DFT results

ScB4N5 (space group I-4) by HSE06 -> heat of formation -1.04 eV atom⁻¹
FePd4Ni4 (space group I4/mmm), +3% biaxial strain in the (110) plane by BEEF-vdW -> magnetization M 0.78 Bohr magnetons per atom
Co3 Ni2 Pd2 (space group R3m) by r2SCAN -> atomic volume 12.1 Å³/atom
Sn3Si (space group Imm2), at 0.5 GPa by mBJ (remark: doubtful: so small a gap may close between the k-points) -> computed bandgap energy 0.04 eV
Ge1 Hf1 O8 Si2 (space group P3) by PBEsol -> atomic volume 18.7 Å³/atom
Hg5Se2Te3 (space group Immm) by PBEsol -> computed bandgap energy 0.00 eV
Hf4ZrS8Te2 (space group P3m1) by HSE03 -> computed bandgap energy 0.00 eV
Ga1 Sb1 Se1 Te2 (space group C2) by PBEsol -> atomic volume 28.6 Å³/atom
Bi1 Li1 O2 (space group P4/nmm) by r²SCAN+D3(BJ) -> electron effective mass m* 0.22 m_e
K4TlInCl6 (space group C2/m), +0.5% biaxial strain in the (010) plane by HSE06 -> maximum first-shell bond length around chlorine 3.251 Å, perpendicular strain ε⊥ along the (010) normal -0.432 %
cubic potassium hexachlorostannate by SCAN (remark: doubtful: it includes the strain energy of another functional's geometry) -> heat of formation -1.70 eV atom⁻¹ [experiment: formation enthalpy -1518 kJ/mol (single crystal, 298 K)]
post-perovskite magnesium metasilicate, uniaxial ε_[100] = +2.4%, ε⊥ = 0 by HSE06 -> computed lowest direct bandgap 6.680 eV, total energy per atom referenced to zero strain 8.444 meV/atom, σ (uniaxial, tension positive) 14.01 GPa [experiment: unstrained MgSiO3 (enstatite, Pbca): band gap 8.8 eV (300 K, normal-incidence specular reflectance)]
Hf3 S5 Se1 (space group Cm), sheared by +2.25% between the [010] and [100] axes by PET-MAD-S 1.6+D3(BJ) (machine-learned potential) -> total energy per atom referenced to zero strain 0.745 meV/atom, shear component of the stress tensor 0.459 GPa
C2 Ca1 O6 Pb1 (space group R3̄) by HSE06 -> computed bandgap energy 5.64 eV
Cu2 S4 Si1 Sr1 (space group I4̄2m) by PBEsol -> photon energy at which the absorption coefficient reaches 10 μm⁻¹ 2.413 eV, reflectance at 589 nm 29.44 %, n(589 nm) 3.370, extinction coefficient at 589 nm 0.086, n(193 nm) 2.382, extinction coefficient at 193 nm 1.838
S4 Se6 Si1 Sn4 (space group P3m1) by rev-vdW-DF2 (remark: doubtful: the gap is so narrow that the bands may be inverted) -> direction-averaged hole mass mh (harmonic mean) 0.660 m_e
Fe10 Ge1 Sn1 (space group C2/m) by PBEsol -> heat of formation -0.03 eV atom⁻¹
Co6 Mn1 Ru5 (space group Cmmm) by PBEsol -> magnetization M 0.08 Bohr magnetons per atom
Al2 S1 Se1 (space group P2₁/m) by rev-vdW-DF2 -> heat of formation -0.86 eV atom⁻¹
Mg2 N4 Si1 Sn1 (space group I4̄2m), -0.5% uniaxial strain parallel to [001] by r2SCAN -> photon energy at which the absorption coefficient reaches 10 μm⁻¹ 3.861 eV, reflectance at 589 nm 16.27 %, n(589 nm) 2.353, extinction coefficient at 589 nm 0.000, n(193 nm) 2.312, extinction coefficient at 193 nm 1.044
Ca1 Se2 (space group C2/c) by HSE06 -> atomic volume 26.1 Å³/atom
Pd7Hg (space group Fm-3m) by GFN1-xTB (tight binding) -> G_VRH 18.71 GPa, isotropic Young's modulus in the Voigt–Reuss–Hill (VRH) scheme 53.45 GPa, elastic tensor component C11 136.7 GPa, elastic tensor component C12 117.5 GPa, elastic tensor component C44 29.23 GPa, ν_VRH 0.428
LaMn2Sn2N (space group Cmmm), on the lattice of LaMn2Ge2N by r2SCAN -> magnetization M 0.00 Bohr magnetons per atom
C1 Mg1 Mn2 (space group R3m) by HISS -> magnetization M 1.99 Bohr magnetons per atom